DFT results

| Crystal | Symmetry | Method | Result |
|---|---|---|---|
| SrIn3Ga2 | Immm | r2SCAN | Im ε_inter at ħω = 0.5 eV 106; Im ε_inter at ħω = 0.75 eV 66; Im ε_inter at ħω = 1 eV 48; Im ε_inter at ħω = 1.25 eV 34; Im ε_inter at ħω = 1.5 eV 27; Im ε_inter at ħω = 2 eV 29 |
| Ba2Cu3Zn | Fmmm | r2SCAN | Im ε_inter at ħω = 0.5 eV 30; Im ε_inter at ħω = 0.75 eV 27; Im ε_inter at ħω = 1 eV 29; Im ε_inter at ħω = 1.25 eV 25; Im ε_inter at ħω = 1.5 eV 21; Im ε_inter at ħω = 2 eV 12 |
| Sr2IrSbN | P4/mmm | r²SCAN+rVV10 | Im ε_inter at ħω = 0.5 eV 23; Im ε_inter at ħω = 0.75 eV 22; Im ε_inter at ħω = 1 eV 10; Im ε_inter at ħω = 1.25 eV 7.1; Im ε_inter at ħω = 1.5 eV 6.0; Im ε_inter at ħω = 2 eV 5.2 |
| TiNbPd | P-3m1 | r2SCAN | Im ε_inter at ħω = 0.5 eV 86; Im ε_inter at ħω = 0.75 eV 63; Im ε_inter at ħω = 1 eV 61; Im ε_inter at ħω = 1.25 eV 54; Im ε_inter at ħω = 1.5 eV 44; Im ε_inter at ħω = 2 eV 32 |
| HfZr2Pd2 | P4/mbm | r2SCAN | Im ε_inter at ħω = 3 eV 9.4; Im ε_inter at ħω = 5 eV 8.6 |
| Sr2Au4ZnIn3 | P-4m2 | r2SCAN | Im ε_inter at ħω = 3 eV 5.5; Im ε_inter at ħω = 5 eV 5.2 |
| CaWB4 | Pbam | r2SCAN | Im ε_inter at ħω = 3 eV 15; Im ε_inter at ħω = 5 eV 10 |
| Zr6CP2 | C2/m | r2SCAN | Im ε_inter at ħω = 0.5 eV 52; Im ε_inter at ħω = 0.75 eV 32; Im ε_inter at ħω = 1 eV 24; Im ε_inter at ħω = 1.25 eV 24; Im ε_inter at ħω = 1.5 eV 23; Im ε_inter at ħω = 2 eV 19 |
| Y3RhPt2Zn2Sn | Amm2 | r2SCAN | Im ε_inter at ħω = 0.5 eV 101; Im ε_inter at ħω = 0.75 eV 54; Im ε_inter at ħω = 1 eV 32; Im ε_inter at ħω = 1.25 eV 24; Im ε_inter at ħω = 1.5 eV 15; Im ε_inter at ħω = 2 eV 12 |
| La4Ni2In3 | P2/m | r2SCAN | Im ε_inter at ħω = 3 eV 12; Im ε_inter at ħω = 5 eV 7.0 |
| Ca2Al2Ge3 | C2/m | r2SCAN | Im ε_inter at ħω = 0.5 eV 20; Im ε_inter at ħω = 0.75 eV 8.9; Im ε_inter at ħω = 1 eV 7.6; Im ε_inter at ħω = 1.25 eV 5.5; Im ε_inter at ħω = 1.5 eV 6.8; Im ε_inter at ħω = 2 eV 11 |
| Y4Mg3 | I4/mmm | r2SCAN | Im ε_inter at ħω = 0.5 eV 62; Im ε_inter at ħω = 0.75 eV 46; Im ε_inter at ħω = 1 eV 33; Im ε_inter at ħω = 1.25 eV 28; Im ε_inter at ħω = 1.5 eV 22; Im ε_inter at ħω = 2 eV 17 |
| Ca2PdAg6 | C2/m | r2SCAN | Im ε_inter at ħω = 3 eV 4.0; Im ε_inter at ħω = 5 eV 4.8 |
| ScNiAu2 | I-4m2 | r2SCAN | Im ε_inter at ħω = 3 eV 17; Im ε_inter at ħω = 5 eV 6.7 |
| Sc6Ni2Si | Immm | r2SCAN | Im ε_inter at ħω = 0.5 eV 74; Im ε_inter at ħω = 0.75 eV 48; Im ε_inter at ħω = 1 eV 36; Im ε_inter at ħω = 1.25 eV 30; Im ε_inter at ħω = 1.5 eV 24; Im ε_inter at ħω = 2 eV 17 |
| Ti6MoZn5 | Cmmm | r2SCAN | Im ε_inter at ħω = 0.5 eV 35; Im ε_inter at ħω = 0.75 eV 32; Im ε_inter at ħω = 1 eV 31; Im ε_inter at ħω = 1.25 eV 28; Im ε_inter at ħω = 1.5 eV 29; Im ε_inter at ħω = 2 eV 23 |
| Mg3MoPd12 | P4/mmm | r2SCAN | Im ε_inter at ħω = 0.5 eV 103; Im ε_inter at ħω = 0.75 eV 81; Im ε_inter at ħω = 1 eV 56; Im ε_inter at ħω = 1.25 eV 41; Im ε_inter at ħω = 1.5 eV 35; Im ε_inter at ħω = 2 eV 20 |
| NaCl-type HoPo | - | r²SCAN+rVV10 | Im ε_inter at ħω = 3 eV 4.7; Im ε_inter at ħω = 5 eV 12 |
| Cu4Al | P2_1/m | r2SCAN | Im ε_inter at ħω = 3 eV 6.2; Im ε_inter at ħω = 5 eV 6.7 |
| Sc3GaS2 | Immm | r2SCAN | Im ε_inter at ħω = 0.5 eV 22; Im ε_inter at ħω = 0.75 eV 29; Im ε_inter at ħω = 1 eV 27; Im ε_inter at ħω = 1.25 eV 22; Im ε_inter at ħω = 1.5 eV 17; Im ε_inter at ħω = 2 eV 14 |
| YPd4CuSn2 | R-3m | r2SCAN | Im ε_inter at ħω = 3 eV 8.6; Im ε_inter at ħω = 5 eV 6.8 |
| Sr6RhIr | C2/m | r²SCAN+rVV10 | Im ε_inter at ħω = 0.5 eV 37; Im ε_inter at ħω = 0.75 eV 34; Im ε_inter at ħω = 1 eV 21; Im ε_inter at ħω = 1.25 eV 15; Im ε_inter at ħω = 1.5 eV 14; Im ε_inter at ħω = 2 eV 10 |
| Ba5Ge3F | I4/mcm | r2SCAN | Im ε_inter at ħω = 3 eV 8.5; Im ε_inter at ħω = 5 eV 5.5 |
| Sr2Au5Al | I4mm | r2SCAN | Im ε_inter at ħω = 3 eV 4.6; Im ε_inter at ħω = 5 eV 3.6 |